DFT-r2SCAN gives the (100) face of Zr₃TeO₈ (P1̄, triclinic) an ionization potential of 5.84 eV.
DFT-r2SCAN predicts that Zr9Ta7N24 (R-3) has a bulk modulus B_0 of 250 GPa.
DFT-r2SCAN gives the (211) surface of TbCu4Cd (F-43m) a γ_surf of 1.56 J m⁻².
r2SCAN+rVV10 gives Rb₂Co₃Ni₆In₆Sn₅ (R3m, rhombohedral) (remark: the magnetic order is undecided) a magnetic moment of 0.23 μB/atom.
DFT-PBEsol gives KAg₃GaTa₃O₁₂ (P2₁/m, monoclinic) (remark: the magnetic order is undecided) a max. atomic moment of 0.35 μB, a saturation magnetization of 0.10 T, a magnitude of the spin polarization at the Fermi level of 88 % and an E(lowest non-FM order) − E(FM) of 0.0 meV per magnetic atom.
r2SCAN+rVV10 predicts that Na₃Pr₂YO₆ (Fddd, orthorhombic) has an energy of the next band above the CBM at the same k-point, relative to the CBM of 0.12 eV, a smallest energy separation to the next band among states near the valence band maximum of 0.00 eV, a minimum eigenvalue of the hole effective-mass tensor of 0.67 mₑ, a highest hole effective mass in any crystal direction of 39.35 mₑ, an absolute VBM offset between spin channels of 0.00 eV and a vertical energy spacing from the valence band edge to the next band below of 0.00 eV.
r2SCAN+rVV10 gives SrBeSi (P63/mmc) a bulk modulus B_0 of 61 GPa.
r2SCAN+rVV10 gives GeSi₄H₂Cl (C2/m, monoclinic) a magnetic moment of 0.00 μB/atom.
the study of adsorption in the RPA (on RPBE's orbitals and r2SCAN+rVV10's structures) gives the (110) face of Ag₂ScInS₄ (P2/m, monoclinic) (sites: 1) a RPA adsorption energy of CO of -0.42 eV.
r2SCAN+rVV10 gives Cs₄PtTe (Pmn2₁, orthorhombic) a magnetic moment of 0.00 μB/atom.
r2SCAN+U predicts that Na₂FeAlO₄ (Pc, monoclinic) has a magnetic moment of 0.00 μB/atom.
r2SCAN+rVV10 predicts that Ga11AlO18 (Cm) has a bulk modulus B_0 of 188 GPa.
DFT-r2SCAN predicts that Zr2AgZn (Fm-3m) has a shear modulus μ of 21 GPa and a Young's modulus of 60 GPa.
DFT-r2SCAN gives CsVO2(SO4) (Pbcm) a ΔE_f of -2.10 eV atom⁻¹.
DFT-PBEsol predicts that the (010) surface of Hf4CuAu3 (Pmm2) has a γ_surf of 2.00 J m⁻².
r2SCAN+rVV10 gives the (211) face of Ca₃SbO (Pm3̄m, cubic) an E_vac − E_F of 2.89 eV.
DD-r2SCANH gives CsNdTe₂ (R3̄m, rhombohedral) (remark: 4f levels left out) an E_g^dir − E_g (DD-r2SCANH) of 0.75 eV.
DFT-r2SCAN predicts that Li₄Zn₂GaNbS₈ (P4̄2m, tetragonal) has a cell volume per atom of 20.6 Å^3/atom.
DFT-PBEsol gives W₇Tc₅Zn₂Si₂₂ (Cmmm, orthorhombic) a bulk modulus B_0 of 228 GPa.
DFT-HSE06 gives Li₃Ga₇Ge₆N₁₆ (P6₃, hexagonal) a computed minimum direct band gap of 3.57 eV and a computed band gap including spin-orbit coupling of 3.57 eV.
DFT-r2SCAN predicts that the (101) face of BaSr₃Ti₂Ge₂O₁₂ (P4/mmm, tetragonal) has a γ_surf of 1.08 J m⁻².
DFT-r2SCAN gives Ba₂TaNbO₅N (P4/nmm, tetragonal) a cell volume per atom of 13.8 Å^3/atom.
DFT-HSE06 gives K3Sr16Sm5As2S22 (Cm) (remark: 4f levels left out) a computed band gap including spin-orbit coupling of 2.13 eV.
DFT-r2SCAN predicts that MgTi₃C₂N₂ (P3̄m1, trigonal) has a cell volume per atom of 9.9 Å^3/atom.